Relaxed structures from a DFT study of these cases:
- an N dangling bond (backed by two Ga and one Al) with added F near the interface of Si3N4 on the polar faces of Al0.25Ga0.75N
- an N dangling bond (backed by two Ga and one Al) near the interface of Si3N4 on the polar faces of Al0.25Ga0.75N

They can include metastable forms and reference structures, such as a clean host or a free molecule. Learned potentials proposed many of the starting structures, and made any amorphous part.

A periodic cell (Al20FGa55H20N146Si50, charge +4), relaxed in HSE06:
292
Lattice="11.4786 0 0 -0.4415 11.4701 0 -0.3003 -0.2072 23.7841" pbc="T T T"
N 10.359 1.149 0.407
N 0.089 6.567 0.543
N 2.066 0.181 0.553
N 7.06 1.938 0.712
N 9.21 4.382 0.69
N 4.268 11.014 0.728
N 3.883 2.672 0.828
N 0.822 3.482 0.831
N 6.122 4.978 0.751
N 2.211 8.769 0.838
N 10.665 9.647 0.79
N 7.542 10.371 0.816
N 3.158 5.747 0.9
N 8.366 7.339 0.891
N 5.308 8.025 0.954
Al 0.569 1.611 1.22
Ga 6.573 0.2 1.254
Ga 8.781 2.483 1.264
Ga 10.21 7.817 1.339
Al 9.323 10.921 1.267
Ga 5.768 3.142 1.395
Ga 10.994 4.816 1.421
Ga 1.846 6.958 1.404
Al 0.957 10.063 1.371
Ga 2.646 4.071 1.482
Ga 7.868 5.547 1.458
Al 4.799 6.204 1.455
Ga 7.087 8.629 1.528
Ga 3.938 9.295 1.546
Ga 3.55 0.918 1.614
N 0.492 1.65 3.134
N 6.569 0.159 3.248
N 8.858 2.477 3.226
N 9.275 10.9 3.169
N 5.722 3.281 3.335
N 11.019 4.791 3.312
N 10.159 7.808 3.277
N 0.933 10.073 3.259
N 2.637 4.029 3.406
N 7.872 5.52 3.361
N 4.871 6.303 3.357
N 1.781 7.073 3.372
N 7.002 8.592 3.417
N 3.946 9.291 3.443
N 3.543 0.935 3.463
Ga 10.181 1.196 3.881
Ga 7.05 1.952 3.907
Ga 0.866 3.46 3.943
Ga 10.6 9.621 3.905
Ga 7.498 10.419 3.942
Ga 1.743 0.393 3.988
Ga 3.97 2.76 4.037
Ga 9.247 4.254 3.961
Al 6.138 5.027 3.979
Al 3.088 5.807 3.958
Ga 0.013 6.565 4.005
Ga 8.381 7.319 3.982
Al 5.273 8.049 4.025
Al 2.184 8.822 4.003
Ga 4.434 11.101 4.053
N 10.153 1.211 5.836
N 1.733 0.439 5.912
N 7.027 1.93 5.871
N 0.81 3.51 5.891
N 9.283 4.28 5.893
N 6.141 5.024 5.854
N 3.034 5.829 5.861
N 0.002 6.539 5.938
N 8.37 7.348 5.903
N 5.233 8.113 5.891
N 2.192 8.84 5.892
N 10.58 9.637 5.85
N 7.461 10.446 5.887
N 3.938 2.739 5.95
N 4.417 11.114 5.983
Al 6.593 0.198 6.539
Ga 8.803 2.474 6.496
Ga 5.719 3.242 6.544
Ga 2.598 4.037 6.534
Al 11.016 4.78 6.519
Ga 7.908 5.546 6.501
Ga 4.813 6.306 6.529
Al 1.75 7.082 6.503
Ga 10.145 7.861 6.532
Ga 7.015 8.636 6.505
Al 3.929 9.348 6.528
Ga 9.252 10.906 6.521
Ga 3.499 0.949 6.581
Ga 0.416 1.721 6.57
Ga 0.861 10.123 6.571
N 6.562 0.215 8.436
N 8.78 2.496 8.44
N 11.01 4.789 8.414
N 7.849 5.557 8.431
N 1.738 7.101 8.388
N 6.967 8.631 8.443
N 3.937 9.333 8.416
N 3.447 1 8.537
N 0.436 1.698 8.532
N 5.66 3.282 8.495
N 2.626 4.008 8.486
N 4.846 6.32 8.479
N 10.121 7.914 8.47
N 0.864 10.193 8.534
N 9.235 10.917 8.476
Ga 9.214 4.309 9.025
Ga -0.029 6.606 9.032
Ga 8.33 7.364 9.022
Al 5.243 8.099 9.029
Ga 10.104 1.235 9.111
Ga 7.006 1.995 9.1
Al 3.92 2.765 9.098
Ga 0.853 3.52 9.133
Al 6.128 5.039 9.05
Ga 3.035 5.822 9.085
Ga 2.17 8.859 9.121
Ga 7.452 10.409 9.081
Ga 4.338 11.132 9.065
Al 1.736 0.458 9.176
Ga 10.572 9.692 9.19
N 6.128 5.026 10.943
N 8.337 7.404 10.937
N 5.214 8.118 10.919
N 3.909 2.786 11.009
N 9.188 4.33 10.955
N 2.962 5.865 11.03
N -0.031 6.664 10.963
N 7.442 10.422 11.045
N 4.277 11.066 11.018
N 1.71 0.477 11.125
N 10.074 1.31 11.06
N 7.041 1.986 11.079
N 0.81 3.515 11.128
N 2.175 8.827 11.099
N 10.56 9.77 11.219
Ga 10.956 4.886 11.524
Ga 4.783 6.307 11.531
Ga 6.486 0.166 11.608
Ga 3.511 0.993 11.65
Al 8.788 2.597 11.582
Ga 5.683 3.261 11.621
Ga 7.856 5.644 11.582
Ga 10.081 7.922 11.624
Ga 6.981 8.619 11.576
Al 3.924 9.283 11.605
Al 0.354 1.732 11.658
Ga 2.588 4.083 11.748
Al 1.66 7.086 11.678
Ga 9.132 11.041 11.741
Ga 0.933 10.135 11.864
H 0.234 1.532 13.241
H 3.956 1.232 13.336
N 6.069 -0.041 13.443
N 8.921 2.983 13.392
N 4.983 6.177 13.433
N 10.755 5.242 13.461
N 8.033 5.817 13.514
N 9.936 7.862 13.538
N 6.941 8.353 13.488
N 2.902 4.325 13.632
N 1.353 7.18 13.559
N 4.012 8.726 13.585
N 5.536 3.207 13.717
N 8.961 0.041 13.849
H -0.056 4.577 13.87
Si 9.109 4.609 13.93
H 4.212 9.672 13.944
N 1.534 9.857 13.877
H 6.5 3.45 13.966
Si 8.333 7.457 14.037
Si 5.452 7.675 14.05
Si 4.502 4.726 14.143
Si -0.261 6.879 14.11
Si 5.474 1.35 14.331
H 0.401 2.674 14.277
Si 2.341 8.368 14.314
H 9.266 11.015 14.373
Si 6.903 11.225 14.544
Si 8.77 1.761 14.559
N 0.518 3.398 15.001
N 7.17 1.436 15.125
Si 2.13 3.941 15.086
Si 0.823 10.597 15.161
N 1.447 0.8 15.437
N 9.166 4.357 15.601
N 10.599 10.661 15.564
N 3.324 2.78 15.684
N 4.585 0.517 15.769
N 10.021 1.875 15.803
N 5.638 7.73 15.788
N 8.367 7.909 15.785
N 4.617 4.947 15.871
N -0.423 6.842 15.882
N 6.548 10.284 15.946
Si 10.579 3.496 16.001
N 2.743 8.055 16.038
Si -0.191 0.825 16.14
Si 2.971 1.217 16.106
H 8.998 5.142 16.213
N 1.902 5.252 16.271
Si 6.951 8.662 16.396
H 6.549 2.243 16.603
Si 4.563 3.445 16.677
Si 9.742 7.6 16.738
Si 4.313 7.944 16.763
Si 5.115 10.927 16.783
N 1.159 10.003 16.866
Si 3.398 5.416 17.033
Si 0.464 5.793 16.988
Si -0.497 10.213 17.178
N 5.908 2.663 17.312
Si 2.456 9.172 17.425
N 4.143 9.608 17.4
N 11.034 4.245 17.459
N 2.579 1.322 17.764
H 6.779 6.166 17.789
N 10.106 8.968 17.8
N 11.16 0.295 17.904
N 9.393 6.45 17.945
N 3.594 3.995 18.037
N 4.006 6.703 17.973
H 1.971 0.616 18.146
H 8.996 2.148 18.124
N 6.493 0.235 18.211
N 6.84 8.87 18.199
N 0.621 6.827 18.438
Si 2.826 2.673 18.733
Si 7.928 6.106 18.706
Si 5.967 1.79 18.766
Si 10.046 3.926 18.894
Si 7.002 10.457 18.878
N 9.586 2.245 18.953
Si 10.606 6.455 19.196
Si 10.295 0.749 19.319
N 8.403 4.565 19.273
N 2.248 8.84 19.457
Si 9.983 9.224 19.478
Si 4.232 6.135 19.641
N 8.746 10.648 19.61
N 4.236 2.01 19.683
Si 6.346 8.162 19.792
N 1.596 3.005 19.896
N 11.024 4.926 19.909
Si 1.577 7.21 19.858
N 5.431 4.858 20.029
N 2.546 5.801 20.125
N 9.953 7.688 20.141
N 4.314 10.726 20.109
N 6.563 2.566 20.17
N 7.471 6.96 20.201
N 2.154 0.283 20.308
Si 7.164 4.163 20.34
N 4.747 7.739 20.27
N -0.222 9.934 20.392
Si 1.209 4.619 20.476
N 6.477 9.861 20.517
Si 1.457 10.062 20.533
Si 3.831 0.573 20.629
Si 5.001 3.284 20.596
Si 3.833 9.176 20.699
Si 1.181 1.596 20.887
H -0.548 10.798 20.853
N 11.007 1.001 20.957
N 5.242 10.248 21.197
Si 8.799 7.363 21.328
Si 8.046 10.282 21.325
N 0.693 7.326 21.428
H 0.123 8.167 21.391
N 2.544 9.695 21.904
N 8.499 0.401 21.978
N 8.573 8.893 22.043
N 7.358 4.352 22.066
N 4.52 3.501 22.21
N 0.835 4.812 22.176
N 9.577 6.019 22.227
N 3.871 0.842 22.307
Si 9.902 1.345 22.407
N 1.628 2.247 22.42
N 10.15 3.084 22.389
H 5.34 6.021 22.35
H 7.673 0.688 22.509
Si -0.126 6.198 22.528
Si 8.973 4.411 22.723
Si 5.749 4.696 22.797
Si 3.388 2.369 22.903
Si 0.395 3.366 22.907
Si 2.801 10.948 23.181
F 4.988 7.995 23.305
H 1.997 8.498 23.604
H 10.294 9.398 23.552
H 7.223 9.962 23.603
H 8.014 7.194 23.665

A periodic cell (Al20FGa55H20N146Si50, charge +3, net moment 1 μB), relaxed in HSE06:
292
Lattice="11.4786 0 0 -0.4415 11.4701 0 -0.3003 -0.2072 23.7841" pbc="T T T"
N 10.353 1.166 0.415
N 0.091 6.581 0.541
N 2.053 0.197 0.558
N 7.06 1.947 0.724
N 9.211 4.392 0.692
N 4.261 11.027 0.724
N 3.884 2.675 0.821
N 0.821 3.496 0.836
N 6.117 4.986 0.753
N 2.205 8.78 0.838
N 10.66 9.658 0.793
N 7.531 10.383 0.813
N 3.156 5.755 0.916
N 8.362 7.346 0.887
N 5.295 8.026 0.972
Al 0.572 1.617 1.211
Ga 6.564 0.21 1.251
Ga 8.789 2.488 1.256
Ga 10.208 7.826 1.33
Al 9.315 10.931 1.254
Ga 5.763 3.15 1.39
Ga 10.995 4.83 1.416
Ga 1.842 6.969 1.399
Al 0.951 10.074 1.365
Ga 2.645 4.072 1.475
Ga 7.865 5.552 1.452
Al 4.797 6.206 1.466
Ga 7.082 8.639 1.515
Ga 3.929 9.31 1.543
Ga 3.543 0.925 1.605
N 0.488 1.656 3.132
N 8.855 2.483 3.225
N 9.267 10.906 3.164
N 6.562 0.166 3.251
N 5.717 3.287 3.335
N 11.015 4.799 3.312
N 10.153 7.813 3.274
N 0.928 10.079 3.258
N 2.633 4.032 3.405
N 7.868 5.526 3.359
N 4.867 6.306 3.366
N 1.776 7.08 3.373
N 6.997 8.598 3.41
N 3.941 9.297 3.443
N 3.538 0.941 3.459
Ga 10.177 1.202 3.875
Ga 7.046 1.958 3.901
Ga 0.861 3.465 3.937
Ga 10.593 9.627 3.897
Ga 7.491 10.425 3.936
Ga 1.739 0.399 3.982
Ga 3.966 2.763 4.033
Ga 9.243 4.26 3.955
Al 6.135 5.03 3.979
Al 3.082 5.81 3.953
Ga 0.008 6.572 4.001
Ga 8.375 7.325 3.975
Al 5.268 8.055 4.021
Al 2.178 8.828 4
Ga 4.427 11.108 4.05
N 10.147 1.214 5.833
N 10.574 9.64 5.846
N 1.727 0.441 5.909
N 7.021 1.933 5.869
N 3.932 2.741 5.949
N 0.805 3.513 5.889
N 9.278 4.284 5.891
N 6.137 5.027 5.854
N 3.028 5.831 5.859
N -0.005 6.543 5.937
N 8.364 7.352 5.899
N 5.228 8.116 5.889
N 2.187 8.843 5.891
N 7.455 10.449 5.884
N 4.41 11.117 5.982
Al 6.587 0.201 6.537
Ga 8.798 2.476 6.492
Ga 5.714 3.244 6.542
Ga 2.592 4.039 6.532
Al 11.01 4.783 6.516
Ga 7.903 5.55 6.499
Ga 4.807 6.308 6.526
Al 1.744 7.084 6.5
Ga 10.139 7.865 6.529
Ga 7.009 8.639 6.504
Al 3.923 9.351 6.526
Ga 9.245 10.908 6.519
Ga 3.493 0.952 6.58
Ga 0.41 1.724 6.567
Ga 0.855 10.126 6.568
N 6.555 0.215 8.434
N 8.773 2.496 8.437
N 11.004 4.789 8.411
N 7.842 5.559 8.429
N 1.732 7.101 8.385
N 6.96 8.632 8.442
N 3.932 9.333 8.414
N 3.441 1 8.534
N 0.43 1.698 8.529
N 5.654 3.283 8.494
N 2.62 4.008 8.484
N 4.84 6.321 8.478
N 10.114 7.915 8.467
N 0.857 10.193 8.531
N 9.228 10.916 8.474
Ga 9.208 4.31 9.023
Ga -0.035 6.607 9.031
Ga 8.323 7.365 9.023
Al 5.236 8.099 9.031
Ga 10.097 1.235 9.109
Ga 6.998 1.995 9.1
Al 3.913 2.764 9.1
Ga 0.847 3.519 9.132
Al 6.121 5.039 9.052
Ga 3.029 5.822 9.086
Ga 2.165 8.859 9.121
Ga 7.445 10.41 9.084
Ga 4.331 11.133 9.071
Al 1.731 0.457 9.177
Ga 10.566 9.693 9.193
N 6.121 5.024 10.945
N 8.329 7.403 10.935
N 5.207 8.116 10.92
N 3.901 2.783 11.005
N 9.18 4.33 10.951
N 2.956 5.863 11.03
N -0.038 6.662 10.959
N 7.432 10.423 11.048
N 4.269 11.063 11.019
N 1.701 0.473 11.118
N 10.065 1.307 11.056
N 7.032 1.985 11.076
N 0.804 3.513 11.124
N 2.17 8.823 11.092
N 10.552 9.769 11.219
Ga 10.949 4.883 11.523
Ga 4.776 6.306 11.539
Ga 6.474 0.167 11.616
Al 8.779 2.595 11.579
Ga 5.672 3.256 11.624
Ga 7.848 5.644 11.587
Ga 10.074 7.921 11.627
Ga 6.973 8.617 11.581
Al 3.916 9.281 11.613
Ga 3.498 0.991 11.676
Al 0.347 1.727 11.652
Al 1.652 7.085 11.679
Ga 9.123 11.04 11.749
Ga 2.585 4.08 11.753
Ga 0.931 10.131 11.871
H 0.22 1.529 13.233
H 3.897 1.209 13.32
N 8.911 2.979 13.386
N 4.983 6.175 13.438
N 6.061 -0.026 13.452
N 10.746 5.234 13.453
N 8.028 5.817 13.517
N 9.93 7.857 13.538
N 6.936 8.351 13.489
N 2.899 4.325 13.632
N 1.342 7.177 13.555
N 4.008 8.72 13.588
N 5.531 3.198 13.721
N 8.955 0.032 13.844
H -0.066 4.57 13.869
Si 9.102 4.604 13.929
N 1.533 9.853 13.851
H 6.496 3.444 13.963
Si 8.328 7.46 14.048
H 4.2 9.665 13.956
Si -0.269 6.869 14.11
Si 5.45 7.673 14.063
Si 4.497 4.726 14.155
H 0.399 2.675 14.273
Si 2.331 8.359 14.327
Si 5.496 1.358 14.369
H 9.264 11.013 14.375
Si 8.771 1.755 14.554
Si 6.899 11.219 14.553
N 0.512 3.402 14.992
N 7.179 1.434 15.133
Si 2.129 3.935 15.09
Si 0.829 10.606 15.136
N 1.448 0.813 15.408
N 10.6 10.664 15.54
N 9.157 4.344 15.597
N 3.329 2.778 15.677
N 4.591 0.53 15.781
N 10.022 1.863 15.788
N 5.639 7.73 15.796
N 8.366 7.919 15.794
N 4.615 4.947 15.878
N -0.438 6.809 15.87
Si 10.57 3.481 15.996
N 2.719 8.019 16.038
N 6.542 10.287 15.954
Si -0.186 0.819 16.134
Si 2.963 1.219 16.106
H 8.994 5.125 16.216
N 1.903 5.232 16.273
Si 6.946 8.669 16.416
H 6.555 2.253 16.631
Si 4.556 3.444 16.689
Si 9.747 7.59 16.74
Si 4.293 7.95 16.755
N 1.176 10.011 16.798
Si 5.103 10.917 16.806
Si 3.397 5.423 17.049
Si 0.453 5.754 16.977
Si -0.474 10.204 17.15
N 5.901 2.661 17.328
N 4.121 9.6 17.346
N 11.019 4.212 17.457
Si 2.419 9.155 17.463
N 2.547 1.346 17.753
H 6.76 6.177 17.818
N 10.152 8.951 17.791
N 11.167 0.283 17.887
N 9.376 6.433 17.931
N 3.589 3.995 18.037
N 4.018 6.712 17.982
H 8.993 2.114 18.129
N 6.5 0.233 18.242
H 1.992 0.615 18.168
N 6.844 8.889 18.223
N 0.601 6.74 18.41
Si 2.821 2.677 18.74
Si 7.926 6.096 18.714
Si 5.949 1.787 18.789
Si 10.039 3.895 18.901
Si 6.999 10.465 18.935
N 9.585 2.215 18.956
Si 10.596 6.417 19.177
Si 10.316 0.724 19.322
N 8.396 4.551 19.273
N 2.059 8.813 19.252
Si 10.07 9.219 19.476
N 8.8 10.635 19.619
N 4.237 2.018 19.671
Si 4.224 6.203 19.673
Si 1.559 7.232 19.798
Si 6.37 8.15 19.793
N 1.604 3.024 19.911
N 11.008 4.898 19.919
N 4.059 10.687 19.888
N 5.421 4.887 20.044
N 2.54 5.829 20.112
N 9.978 7.674 20.112
N 6.55 2.584 20.181
N 7.498 6.955 20.215
N 2.116 0.323 20.318
Si 7.153 4.174 20.347
N 4.763 7.807 20.302
N -0.138 9.926 20.397
Si 1.592 10.063 20.419
Si 1.215 4.639 20.471
Si 3.819 0.539 20.566
Si 4.984 3.303 20.589
N 6.596 9.799 20.604
Si 1.172 1.61 20.899
Si 4.129 9.375 20.918
H -0.474 10.751 20.9
N 11.002 1.018 20.964
Si 8.848 7.363 21.323
Si 8.165 10.255 21.338
N 0.707 7.34 21.411
H 0.167 8.202 21.389
N 5.632 10.024 21.635
N 2.627 9.686 21.909
N 8.541 0.378 21.979
N 7.362 4.363 22.073
N 8.695 8.879 22.079
N 4.514 3.514 22.21
N 0.847 4.827 22.176
N 9.597 6.018 22.227
N 3.868 0.847 22.275
Si 9.914 1.356 22.398
N 1.625 2.26 22.434
N 10.155 3.096 22.399
H 5.347 6.032 22.356
H 7.698 0.617 22.504
Si -0.106 6.218 22.513
Si 8.981 4.421 22.721
Si 5.746 4.703 22.793
Si 3.39 2.366 22.887
Si 0.401 3.384 22.907
Si 2.804 10.965 23.154
F 4.943 7.946 23.321
H 2.002 8.52 23.602
H 10.278 9.395 23.555
H 7.142 10.011 23.596
H 8.019 7.203 23.66

A periodic cell (Al20FGa55H20N146Si50, charge +2), relaxed in HSE06:
292
Lattice="11.4786 0 0 -0.4415 11.4701 0 -0.3003 -0.2072 23.7841" pbc="T T T"
H 7.225 10.345 0.039
N 10.206 1.194 0.475
N 0.056 6.618 0.527
N 9.181 4.402 0.686
N 6.071 5.004 0.736
N 7 1.964 0.778
N 3.85 2.694 0.815
N 0.759 3.509 0.847
N 10.563 9.672 0.829
N 4.308 11.092 0.793
N 8.301 7.359 0.9
N 2.125 8.895 0.861
N 1.64 0.407 0.952
N 3.094 5.784 0.953
N 5.199 8.026 1.014
N 7.473 10.42 1.014
Ga 8.748 2.494 1.262
Ga 10.144 7.846 1.333
Al 9.258 10.961 1.329
Al 0.409 1.667 1.374
Ga 5.701 3.171 1.412
Ga 10.962 4.864 1.409
Ga 7.826 5.562 1.437
Ga 1.795 7.037 1.396
Al 0.832 10.184 1.438
Ga 6.562 0.282 1.48
Ga 3.347 0.898 1.475
Ga 2.58 4.079 1.47
Al 4.744 6.209 1.495
Ga 7.013 8.63 1.543
Ga 3.861 9.359 1.558
N 9.224 10.933 3.239
N 0.358 1.749 3.281
N 8.79 2.511 3.256
N 10.966 4.842 3.314
N 10.098 7.835 3.288
N 0.859 10.075 3.339
N 6.526 0.208 3.399
N 3.49 0.956 3.4
N 5.664 3.316 3.357
N 2.577 4.047 3.409
N 7.819 5.541 3.356
N 4.821 6.317 3.392
N 1.735 7.11 3.38
N 6.937 8.607 3.443
N 3.891 9.331 3.458
Ga 1.681 0.443 3.946
Al 3.033 5.822 3.947
Ga 10.543 9.642 3.942
Ga 10.097 1.238 3.955
Ga 7.002 2.017 3.959
Ga 3.904 2.756 4.011
Ga 0.802 3.514 3.979
Ga 9.202 4.286 3.957
Al 6.091 5.049 3.992
Ga -0.037 6.606 4.002
Ga 8.327 7.335 3.98
Al 5.211 8.074 4.036
Al 2.127 8.852 4.024
Ga 7.454 10.428 3.987
Ga 4.342 11.153 4.071
N 1.693 0.464 5.908
N 10.095 1.23 5.902
N 6.988 1.963 5.916
N 3.896 2.754 5.944
N 0.773 3.545 5.928
N 9.25 4.303 5.902
N 6.107 5.043 5.869
N 2.995 5.845 5.862
N -0.035 6.562 5.946
N 8.332 7.363 5.91
N 5.191 8.132 5.905
N 2.159 8.856 5.915
N 10.534 9.654 5.888
N 7.421 10.456 5.929
N 4.367 11.137 6.007
Al 6.549 0.216 6.548
Ga 8.764 2.504 6.526
Ga 2.566 4.053 6.535
Al 10.98 4.806 6.53
Ga 7.874 5.563 6.505
Ga 4.773 6.322 6.527
Al 1.716 7.097 6.504
Ga 10.109 7.877 6.54
Ga 6.976 8.645 6.516
Al 3.892 9.369 6.538
Ga 3.45 0.97 6.584
Ga 0.382 1.74 6.571
Ga 5.669 3.263 6.551
Ga 0.827 10.15 6.566
Ga 9.211 10.919 6.553
N 6.538 0.224 8.448
N 10.988 4.8 8.424
N 7.828 5.566 8.437
N 1.721 7.106 8.388
N 3.921 9.341 8.426
N 3.423 1.011 8.544
N 0.417 1.707 8.541
N 8.757 2.511 8.466
N 5.632 3.292 8.504
N 2.609 4.015 8.491
N 4.826 6.327 8.481
N 10.102 7.92 8.48
N 6.947 8.635 8.454
N 0.845 10.203 8.537
N 9.212 10.924 8.502
Ga 9.196 4.322 9.033
Ga -0.044 6.613 9.03
Ga 8.313 7.37 9.025
Al 5.225 8.104 9.031
Ga 10.087 1.244 9.116
Ga 6.981 2.006 9.102
Al 3.897 2.771 9.108
Ga 0.837 3.526 9.132
Al 6.108 5.046 9.051
Ga 3.018 5.827 9.086
Ga 2.152 8.866 9.114
Ga 7.429 10.416 9.089
Ga 4.313 11.143 9.072
Al 1.718 0.465 9.182
Ga 10.557 9.701 9.196
N 6.128 5.022 10.942
N 8.339 7.4 10.936
N 5.215 8.113 10.919
N 3.902 2.783 11.013
N 9.188 4.331 10.957
N 2.963 5.86 11.03
N -0.024 6.659 10.954
N 4.268 11.065 11.021
N 1.703 0.474 11.125
N 10.068 1.308 11.061
N 7.035 1.989 11.077
N 0.811 3.512 11.128
N 2.177 8.821 11.082
N 7.435 10.424 11.051
N 10.559 9.77 11.218
Ga 10.96 4.882 11.52
Ga 4.782 6.302 11.529
Ga 6.476 0.171 11.603
Al 8.784 2.595 11.575
Ga 5.676 3.257 11.622
Ga 7.856 5.639 11.584
Ga 10.094 7.917 11.611
Ga 6.985 8.616 11.573
Al 3.924 9.28 11.602
Ga 3.5 0.99 11.682
Al 0.349 1.729 11.655
Al 1.666 7.085 11.669
Ga 9.13 11.04 11.75
Ga 2.591 4.08 11.759
Ga 0.942 10.127 11.864
H 0.221 1.53 13.234
H 3.917 1.208 13.327
N 6.083 -0.019 13.437
N 8.939 2.971 13.38
N 10.786 5.217 13.449
N 5.005 6.157 13.424
N 8.064 5.796 13.506
N 1.386 7.164 13.545
N 9.981 7.834 13.51
N 6.977 8.327 13.475
N 2.928 4.312 13.636
N 4.046 8.712 13.562
N 5.559 3.19 13.714
N 8.988 0.027 13.827
N 1.578 9.842 13.817
H 6.526 3.433 13.948
H -0.027 4.551 13.861
Si 9.141 4.591 13.924
H 4.244 9.653 13.936
Si 8.383 7.436 14.017
Si 5.482 7.655 14.035
Si -0.222 6.852 14.102
Si 4.527 4.712 14.152
H 0.444 2.666 14.27
Si 2.378 8.349 14.306
Si 5.517 1.353 14.367
H 9.293 11.005 14.364
Si 8.812 1.748 14.547
Si 6.928 11.227 14.524
N 0.554 3.39 14.994
N 7.215 1.432 15.12
Si 2.169 3.923 15.1
Si 0.88 10.606 15.098
N 1.504 0.812 15.369
N 10.653 10.66 15.513
N 9.202 4.335 15.593
N 3.381 2.759 15.673
N 8.446 7.884 15.738
N 4.633 0.506 15.784
N 10.066 1.85 15.772
N 5.681 7.712 15.755
N 4.656 4.928 15.875
N -0.382 6.793 15.858
N 6.583 10.273 15.898
Si 10.613 3.467 15.997
N 2.797 8.015 16.011
Si -0.127 0.814 16.109
Si 3.007 1.199 16.102
H 9.064 5.132 16.196
N 1.941 5.224 16.282
Si 7.02 8.643 16.304
H 6.599 2.237 16.601
Si 4.601 3.426 16.69
Si 9.814 7.591 16.73
N 1.25 10.006 16.733
Si 4.364 7.933 16.753
Si 5.164 10.888 16.797
Si 3.438 5.405 17.048
Si 0.481 5.74 16.992
Si -0.394 10.201 17.127
N 5.954 2.637 17.314
Si 2.468 9.13 17.414
N 4.186 9.579 17.387
N 11.072 4.197 17.451
H 6.853 6.072 17.68
N -0.16 0.308 17.85
N 2.571 1.311 17.752
N 10.267 8.926 17.773
N 9.454 6.433 17.929
H 1.808 0.712 18.042
N 3.621 3.97 18.032
N 4.077 6.689 17.97
N 7.006 8.821 18.036
H 9.027 2.129 18.14
N 6.516 0.156 18.253
N 0.626 6.72 18.425
Si 7.993 5.994 18.613
Si 2.826 2.66 18.725
Si 6.036 1.746 18.76
Si 7.228 10.406 18.819
N 9.666 2.201 18.932
Si 10.1 3.882 18.895
N 8.432 4.464 19.204
Si 10.613 6.478 19.23
N 2.078 8.791 19.151
Si 10.347 0.679 19.268
N 8.892 10.69 19.346
Si 10.065 9.291 19.454
N 4.279 1.988 19.625
Si 6.542 8.062 19.553
Si 4.293 6.175 19.663
Si 1.615 7.229 19.768
N 1.612 3.009 19.905
N 11.029 4.918 19.92
N 5.464 4.839 19.998
N 2.594 5.827 20.115
N 7.552 6.823 20.086
N 6.591 2.547 20.17
N 4.962 7.743 20.208
N 9.938 7.758 20.16
Si 7.191 4.158 20.315
N 6.595 9.674 20.252
N -0.04 9.927 20.345
Si 1.701 10.059 20.293
N 3.853 10.524 20.268
N 2.158 0.337 20.363
Si 1.234 4.635 20.481
Si 3.802 0.645 20.612
Si 5.028 3.273 20.573
Si 1.149 1.59 20.921
Si 4.9 9.33 20.904
H -0.382 10.71 20.908
N 10.991 0.969 20.97
Si 8.752 7.343 21.317
H 0.17 8.185 21.325
N 0.732 7.338 21.385
N 3.134 9.831 21.537
Si 7.33 10.062 21.811
N 8.393 0.248 22.046
N 7.37 4.337 22.05
N 4.509 3.545 22.175
N 0.828 4.797 22.185
N 9.59 5.996 22.193
N 8.264 8.714 22.167
N 4.14 0.926 22.253
H 5.418 6.041 22.291
H 7.604 0.772 22.442
Si 9.828 1.252 22.4
N 1.674 2.243 22.428
N 10.129 3.026 22.393
N 5.576 10.082 22.358
Si -0.123 6.209 22.497
Si 8.984 4.393 22.71
Si 5.752 4.709 22.769
Si 3.421 2.367 22.896
Si 0.388 3.332 22.915
Si 4.133 10.855 22.866
F 4.693 7.76 23.373
H 1.891 8.659 23.627
H 10.221 9.45 23.592
H 7.952 7.313 23.675
